First-principles data

We ran vdW-DF3-opt1 on Y$_{5}$AsSb$_{4}$ (#139) (remark: doubtful: it includes the strain energy of another functional's geometry) and found that its ΔE$_{f}$ is -1.29 eV per atom. We ran mBEEF on Al$_{3}$PAs$_{2}$ (#186) (remark: doubtful: it includes the strain energy of another functional's geometry) and found that its ΔE$_{f}$ is -0.69 eV per atom. When a sheet of Ni2BiS (Pmma) (1 layer) is calculated with rev-vdW-DF2, the ΔE$_{f}$ is -0.22 eV per atom. When In$_{8}$Se$_{7}$S (#160) is calculated with rev-vdW-DF2, the ΔE$_{f}$ is -0.49 eV per atom. We ran SG4 on NbW$_{4}$Mo (#12) (remark: doubtful: it includes the strain energy of another functional's geometry) and found that its ΔE$_{f}$ is -0.05 eV per atom. We ran PET-OMat-S (machine-learned potential) on Co3Zn (P-6m2) and found that its ΔE$_{f}$ is 0.02 eV per atom. When alpha-manganese molybdate is calculated with r2SCAN (remark: not the ground state), the ΔE$_{f}$ is -2.14 eV per atom. Experimentally, it has a formation enthalpy of -290.7 kcal/mol (298 K). When a free-standing 2D crystal of CaSb$_{2}$F$_{12}$ (#2) (1 monolayer) is calculated with rVV10, the ΔE$_{f}$ is -2.65 eV per atom. When Y$_{4}$CoIrPd (#10) is calculated with vdW-DF-C09 (remark: doubtful: it includes the strain energy of another functional's geometry), the ΔE$_{f}$ is -0.56 eV per atom. We ran PBEsol on Pd$_{8}$Cd$_{7}$AuBi$_{2}$ (#5) and found that its ΔE$_{f}$ is -0.25 eV per atom. When HfTiPt2Se8 (C2) is calculated with PBEsol (remark: doubtful: it includes the strain energy of another functional's geometry), the ΔE$_{f}$ is -0.75 eV per atom. When Ti$_{5}$MoCu$_{2}$ (#139) is calculated with BEEF-vdW (remark: doubtful: it includes the strain energy of another functional's geometry), the ΔE$_{f}$ is -0.05 eV per atom. We ran PBEsol on Li3AgHg2Si2Se8 (P1) and found that its ΔE$_{f}$ is -0.59 eV per atom. We ran PBEsol on KMo$_{3}$Te$_{3}$ (#176) and found that its ΔE$_{f}$ is -0.48 eV per atom. We ran MACE-MPA-0 (machine-learned potential) on Au$_{4}$Cu (#139) and found that its ΔE$_{f}$ is -0.02 eV per atom. When ZrAlNb$_{2}$C$_{3}$ (#8) is calculated with PET-OMAD-S (machine-learned potential), the ΔE$_{f}$ is -0.38 eV per atom. We ran r2SCAN+rVV10 on K$_{2}$PbMoWO$_{8}$ (#160) (remark: doubtful: it includes the strain energy of another functional's geometry) and found that its ΔE$_{f}$ is -2.21 eV per atom. When Mg₂Hg₆SeSTe₆ (No. 6) is calculated with SG4, the ΔE$_{f}$ is -0.33 eV per atom. We ran PBEsol+D3(BJ) on CaSn$_{4}$O$_{9}$ (#5) (remark: doubtful: it includes the strain energy of another functional's geometry) and found that its ΔE$_{f}$ is -1.76 eV per atom. We ran MACE-MPA-0 (machine-learned potential) on PtSbSe (Pmn21) and found that its ΔE$_{f}$ is -0.44 eV per atom. We ran r2SCAN-L on hafnium pentatelluride (#8) (remark: doubtful: it includes the strain energy of another functional's geometry) and found that its ΔE$_{f}$ is -0.43 eV per atom. We ran r2SCAN on MoWVSnS$_{8}$ (#8) (remark: doubtful: it includes the strain energy of another functional's geometry) and found that its ΔE$_{f}$ is -0.69 eV per atom. When scandium niobate (#15) is calculated with HSE06, the ΔE$_{f}$ is -3.19 eV per atom. We ran LDA on Al5As4Sb (Imm2) (remark: doubtful: it includes the strain energy of another functional's geometry) and found that its ΔE$_{f}$ is -0.39 eV per atom.